Computed values

Compound & System & Theory & Remark & Harmonic wavenumber [cm-1] \\
\hline
α-cristobalite SiO₂(101) with a single-silanol density of 4.9 nm⁻² & band of the O-H stretch of hydrogen-bonded OH bonded to Si (one mode per cell) at the reacting site after the step O-Ru(C5H5)* + HCOOH → O-Ru(O2CH)* + CpH (earlier: RuCp2 binds at O-H and loses Cp as CpH), 1.6 nm² surface cell & GGA-PBEsol & such values missed their lab check in r2SCAN+rVV10; the product may have lower forms & 3243 \\
Ru(0001) with no preadsorbed species & band of the rock of CH3 bonded to C (mixed with the twist of CH2 bonded to C and Zn; the highest in wavenumber of 4 such; one mode per cell) at the reacting site after the step ZnEt2 → ZnEt* + Et*, 1.0 nm² surface cell & rev-vdW-DF2 & such values missed their lab check in r2SCAN+rVV10; the product may have lower forms & 1200 \\
(2×1)-reconstructed Si(100) surface with each dimer atom capped by a single H & gain peak (mostly the antisymmetric C-H stretch of CH3 bonded to C) in the infrared difference spectrum (after less before, reacting groups only, field normal to the surface, 20 cm-1 line width) of the step Si-H* + Hf(NEtMe)4 → Si-Hf(NEtMe)3* + HNEtMe, 1.2 nm² surface cell & r²SCAN+rVV10 & the product may have lower forms & 3087 \\
hydroxylated monoclinic HfO2(-111), with 2.3 terminal OH and 2.3 bridging OH per nm² & band of the Hf-O stretch of O bonded to two Hf (mixed with the antisymmetric Hf-O stretch of O bonded to four Hf; one mode per cell) at the reacting site after the step O-H* + Hf(OMe)4 → O-Hf(OMe)3* + MeOH, 1.3 nm² cell & GGA-PBEsol & such values missed their lab check in r2SCAN+rVV10; the product may have lower forms & 530 \\